Calculated properties

According to r2SCAN+rVV10, a vacancy on the Mo sublattice paired with a neighbouring H adatom in free-standing monolayer 2H-MoS₂ (remark: such values missed their lab check) has an ε(+/0) − E_v of 0.13 eV, an E_c − ε(+/0) of 1.64 eV, a (+1/0) transition level referenced to vacuum of -6.03 eV, an ε(0/−) − E_v of 1.08 eV, an E_c − ε(0/−) of 0.68 eV and a (0/-1) transition level referenced to vacuum of -5.08 eV. According to DD-r2SCAN, substitutional Zn on the Cu site (Zn(Cu)) in Cu₂O (space group Pn3̄m) (global-minimum configuration found for each charge state) (remark: not checked against measurements) has an ε(0/−) − E_v of 1.79 eV, a dε(0/-1)/dP, referenced to the VBM of 2 meV/GPa and a pressure derivative of the (0/-1) level depth below the conduction-band minimum of 18 meV/GPa. At the dielectric-dependent range-separated hybrid r2SCAN level, an adatom of W on free-standing monolayer WS2 (2H) under 2% biaxial compression (remark: the same atoms are lower as another defect; such values missed their lab check) shows an ε(+/0) − E_v of 1.08 eV, an E_c − ε(+/0) of 2.04 eV, a (+1/0) transition level referenced to vacuum of -5.27 eV, an ε(0/−) − E_v of 2.79 eV, an E_c − ε(0/−) of 0.33 eV and a (0/-1) transition level referenced to vacuum of -3.57 eV. According to DD-RSH-CAM + a hydrogenic model with r2SCAN's band mass, P on Si's site in GeSi3 (space group P-4m2) (an ordered alloy, on the 1c site with 4 Si neighbours at a mean 2.36 Å) (remark: this method missed its lab check) has an ε(+/0) − E_v of 0.87 eV and an E_c − ε(+/0) of 0.03 eV.